Computed values

MnNiP2S6 (#5) was studied in rev-vdW-DF2, where its calculated band gap equals 0.0 eV.

The (11-20) surface of wurtzite MgTe (P63mc) (6.8 Å film) was studied in PBE0@PBE, where its calculated band gap equals 4.2 eV. In experiments on bulk MgTe (β, wurtzite, P63mc), the band gap is 3.49 eV (direct).

The (100) surface plane of Ruddlesden–Popper LiLaTiO4 (7.5 Å film) was studied in r2SCAN meta-GGA, where its calculated band gap equals 3.4 eV.

ordered Ge0.5Si0.5O2 (#4) was studied in HSE06@PBE, where its calculated band gap equals 6.3 eV.